At the PBEsol level, TiVZn₆ (space group #123) (under uniaxial strain of +1.5% in the [110] direction) shows a near-Fermi-level density of states (DOS, window half-width ≈ 0.2 eV) of 0.660 states/eV per atom.
At the PBEsol level, Rh₂PtNi (space group #156) shows a near-Fermi-level density of states (DOS, window half-width ≈ 0.2 eV) of 1.925 states/eV per atom, a mean carrier speed at the Fermi energy of 2.599 10⁵ m/s, a spin polarisation near the Fermi level of -7.73 % and a largest atomic spin magnetic moment of 0.590 μB.
At the SCAN level, TaNbC2 (space group R-3m) shows a near-Fermi-level density of states (DOS, window half-width ≈ 0.2 eV) of 0.323 states/eV per atom and a mean carrier speed at the Fermi energy of 7.959 10⁵ m/s.
According to PBE, nickel monosilicide (NiSi) (space group #194) has a near-Fermi-level density of states (DOS, window half-width ≈ 0.2 eV) of 0.500 states/eV per atom, a mean carrier speed at the Fermi energy of 6.835 10⁵ m/s and a ΔE (vs. Pnma phase) of 480.1 meV atom⁻¹.
At the PBEsol level, RuCoNiSi₆ (space group #156) (+1% biaxial strain parallel to (0001)) shows a near-Fermi-level density of states (DOS, window half-width ≈ 0.2 eV) of 0.359 states/eV per atom, an energy relative to the unstrained structure of 2.574 meV atom⁻¹ and an average in-plane stress (tensile positive) of 3.050 GPa.
According to WC, Ni₃Cu (space group #47) has a near-Fermi-level density of states (DOS, window half-width ≈ 0.2 eV) of 1.457 states/eV per atom, a mean carrier speed at the Fermi energy of 1.933 10⁵ m/s, a spin polarisation near the Fermi level of -72.04 % and a largest atomic spin magnetic moment of 0.572 μB.
According to r²SCAN, Ca2Y2CBi2 (space group P-6m2) (remark: doubtful) has a near-Fermi-level density of states (DOS, window half-width ≈ 0.2 eV) of 0.080 states/eV per atom.
According to PBEsol, a freestanding sheet of Re₂S₃Se has a near-Fermi-level density of states (DOS, window half-width ≈ 0.2 eV) of 0.248 states/eV per atom.
According to PBEsol, Si₅CGe₄ (space group #160) (+1% biaxial strain parallel to (0001)) has a near-Fermi-level density of states (DOS, window half-width ≈ 0.2 eV) of 0.084 states/eV per atom, an energy relative to the unstrained structure of 2.170 meV atom⁻¹ and an average in-plane stress (tensile positive) of 1.870 GPa.
At the AM05 level, TaWMo₂C₄ (space group #187) (under uniaxial strain of -3% in the [11̄00] direction) shows a near-Fermi-level density of states (DOS, window half-width ≈ 0.2 eV) of 0.301 states/eV per atom.
At the r2SCAN+rVV10 level, MgFe₂B₂ (space group #139) (remark: not the ground state) shows a near-Fermi-level density of states (DOS, window half-width ≈ 0.2 eV) of 0.424 states/eV per atom, a spin polarisation near the Fermi level of -11.72 % and a largest atomic spin magnetic moment of 1.710 μB.
At the LDA level, TaP (space group P-6m2) (-1.2% biaxial strain in the (0001) plane) shows a near-Fermi-level density of states (DOS, window half-width ≈ 0.2 eV) of 0.141 states/eV per atom, an energy relative to the unstrained structure of 4.514 meV atom⁻¹ and an average in-plane stress (tensile positive) of -3.964 GPa.